## GaS (gallium(II) sulfide) (No. 190)
rev-vdW-DF2 results
net spin moment: 0.00 μB per atom

## YTaN2 (P63/mmc)
r²SCANh results
net spin moment: 0.00 μB per atom

## Rb$_{2}$BaCa$_{2}$HfO$_{6}$ (No. 12)
HSEsol results
net spin moment: 0.00 μB per atom

## HfGe$_{2}$ (hafnium digermanide) (No. 70)
r2SCAN results
net spin moment: 0.00 μB per atom

## ZrSn2 (I4/mcm)
r2SCAN results
net spin moment: 0.00 μB per atom

## Mg$_{3}$HgS$_{2}$Br$_{4}$ (No. 12)
HSE06 results
net spin moment: 0.00 μB per atom

## TaPd$_{3}$H (tantalum palladium hydride) (No. 107)
r2SCAN results
remark: the magnetic order is undecided
net spin moment: 0.08 μB per atom

## CaTa$_{2}$O$_{5}$(OH)$_{2}$ (No. 38)
r²SCAN+rVV10 results
net spin moment: 0.00 μB per atom

## AgScW2O8 (C2/c)
r2SCAN results
net spin moment: 0.00 μB per atom

## Li20Sr10GeSi8O36(O2)2 (P1)
HSE06 results
net spin moment: 0.00 μB per atom

## Zr$_{3}$Ni$_{3}$Sb$_{4}$ (zirconium nickel antimonide) (No. 220)
r²SCAN+rVV10 results
net spin moment: 0.00 μB per atom

## LaYO$_{3}$ (lanthanum yttrium oxide) (No. 161)
HSEsol results
net spin moment: 0.00 μB per atom

## Zr$_{2}$AlN (zirconium aluminum nitride) (No. 63)
r2SCAN results
net spin moment: 0.00 μB per atom

## BiAlTeO6 (P-31c)
r2SCAN results
net spin moment: 0.00 μB per atom

## Hf$_{5}$Os$_{8}$Ga$_{5}$ intermetallic (No. 65)
r2SCAN results
net spin moment: 0.00 μB per atom

## PbCd$_{2}$HfO$_{6}$ (lead cadmium hafnium oxide) (No. 146)
r2SCAN results
net spin moment: 0.00 μB per atom